Bi5 S4 Sb1 Te5 (space group Cm), two-dimensional (2D) nanosheet, layer number N = 1 by DFT (r2SCAN) -> ionization potential (IP) 5.9 eV
Ba2 Cu2 O3(100) surface (space group C2/m), 12.9 Å slab by DFT-PBEsol -> ionization potential (IP) 3.4 eV
Al2 Ga2 N3 P1(11-20) surface (space group R3m), 6.5 Å slab by DFT (r2SCAN) -> ionization potential (IP) 5.1 eV
ZnTa2O6 (space group P42/mnm), (100) surface, 9.5 Å film by vdW-DF3-opt2 -> ionization potential (IP) 7.9 eV